Task: estimate the LDA result for Hg4MgTe5 [Imm2].
Answer: energy of formation -0.3 eV/atom

Task: estimate the MACE-MPA-0 (machine-learned potential) result for Na4NCl [P-6m2] (remark: doubtful: it includes the strain energy of another functional's geometry).
Answer: energy of formation -0.3 eV/atom

Task: estimate the PBE result for HfRuC [P-62m].
Answer: energy of formation -0.3 eV/atom

Task: estimate the BLYP result for Sc3HfRu8 [R3m] (remark: doubtful: it includes the strain energy of another functional's geometry).
Answer: energy of formation -0.4 eV/atom

Task: estimate the MACE-MPA-0 (machine-learned potential) result for YScLa2O6 [P-3m1].
Answer: energy of formation -3.3 eV/atom

Task: estimate the r2SCAN result for MnFe3 [Pm-3m].
Answer: energy of formation 0.1 eV/atom

Q: What does LDA give for TaNb3C2N2 [Cm]?
A: The energy of formation is -0.9 eV/atom.

Task: estimate the SevenNet-l3i5+D3(BJ) (machine-learned potential) result for Ga5P2As2Sb [Imm2].
Answer: energy of formation -0.3 eV/atom

Q: What does WC give for MnFePtNi5 [P4/mmm] (remark: doubtful: it includes the strain energy of another functional's geometry)?
A: The energy of formation is -0.1 eV/atom.

Task: estimate the WC result for Hf2CSi [Imm2].
Answer: energy of formation -0.4 eV/atom

Q: What does PBE give for La6CdInC2 [P4/mmm] (remark: doubtful: it includes the strain energy of another functional's geometry)?
A: The energy of formation is -0.2 eV/atom.

Q: What does PBE+U give for GdScS3 [Pnma]?
A: The energy of formation is -2.3 eV/atom.